First-principles data

1. NiMoB2, thin film exposing the (001) face, approximately 13 Å thick, indexed in the ordered unit cell, with Ir on the outermost Ni sites: HSE12 work function 4.72 eV
2. Ga2InAlO6 (space group P31): TASK optical absorption threshold at 10 per micron 5.473 eV, optical reflectivity at a wavelength of 589 nm 5.628 %, index of refraction n for 589 nm light 1.622, absorption index k at 589 nm 0.000, index of refraction n for 193 nm light 1.819, absorption index k at 193 nm 0.343
3. Sn2Si3C4Ge (010) surface (space group Imm2), 5.1-Å-thick slab: PBEsol surface formation energy 1.47 J/m2
4. HfBC (space group P-6m2): PBEsol (remark: doubtful: the cell and its end members may not have kept one structure) mixing energy relative to HfB2 and HfC2 in the P6/mmm structure 107.9 meV/atom
5. TaW3S2Se6 (space group Pm), Sb substituting for Se (site 5 of 6), 1 in 12: LDA average DOS within approximately ±0.4 eV of the Fermi level 0.476 states/eV per atom
6. Ag6BaP2 (space group P4/mmm), K_Ba, 1/4 substitution: r2SCAN unit cell dimension a 4.380 Å, unit-cell edge length c 9.110 Å, ⟨d⟩ from the doped site to its 16 NNs 3.374 Å, change in average atomic volume -4.085 %
7. Bi2Zn3MgSb2N8 (space group P1): MACE-MPA-0+D3(BJ) (machine-learned potential) (remark: doubtful: it relaxed to a cell whose proportions differ from the given one's by over 8%) bulk modulus B_0 125 GPa
8. Cu2HgSiSSe3 (space group Cm): HSE06 closest atom–atom distance 2.147 Å
9. PtRb2Br2I4 (space group I4/mmm), Br_i[0], 36-atom supercell, elemental reference states: PBEsol (remark: doubtful) formation energy E_f 0.45 eV
10. TiZr2Pb3O9 (space group P3m1), Va_Pb[0] (site 1 of 3), 30-atom supercell, elemental reference states: r2SCAN formation energy E_f 5.43 eV
11. CaCoMnGe2 (space group I-4m2), (100) surface, 5.9 Å film: LDA work function 4.08 eV
12. PtS (space group P42/m), Ca_Pt (site 3 of 3), 12.5% Ca doping: TASK calculated largest gap near E_F 1.123 eV, calculated energy gap between occupied and unoccupied states 1.123 eV [observed: PtS (tetragonal, B17, P42/mmc): band gap = 0.64 eV (polycrystal, thermal gap, p-type)]
13. K2AsHF6 (space group P1): N12 calculated largest gap near E_F 5.265 eV, calculated energy gap between occupied and unoccupied states 5.265 eV
14. Cu2AgMg3 (110) surface (space group P4/mmm), 8.8-Å-thick slab: rev-vdW-DF2 work function 3.97 eV
15. Ta5Ti2 (100) surface (space group I4/mmm), 6.5-Å-thick slab: r2SCAN (remark: doubtful: the cells may differ in a second way, such as a distortion that only some of them made, so their differences needn't come from the stated change) separation of the film's two opposite outermost atomic planes 5.248 Å
16. Co2VHfSi2 (space group Pmn21): PBEsol cell volume per atom 12.9 Å3/atom
17. TiSrO3 (space group R-3c), Va_Ti[0], 40-atom supercell, elemental reference states: MACE-MPA-0 (machine-learned potential) formation energy E_f 14.62 eV
18. Sr3BaSe3Te (space group Pmmm): MACE-MPA-0 (machine-learned potential) cell volume per atom 34.5 Å3/atom
19. Sn3Ta2Se10 (space group P-1): GAM average DOS within approximately ±0.4 eV of the Fermi level 0.264 states/eV per atom
20. B2 AlRu (space group Pm-3m), W_Al, 1/16 substitution: r2SCAN+SOC substitution energy E_sub 0.28 eV
21. Cd2ZnSe3 (space group Cmc21), (110) surface, 8.2 Å film: MACE-MPA-0 (machine-learned potential) surface formation energy 0.24 J/m2
22. hexagonal β-CuCNS, O_N, 1/8 substitution: MACE-MPA-0 (machine-learned potential) substitution energy E_sub -1.14 eV
23. Ir2InGa (space group P4/mmm), Pb substituting for Ga, 1 in 8: vdW-DF3-opt1 average DOS within approximately ±0.4 eV of the Fermi level 0.336 states/eV per atom
24. Ti2Co (space group I4/mcm), neutral Co vacancy, 24-atom cell, Co-rich: PBEsol formation energy E_f 2.36 eV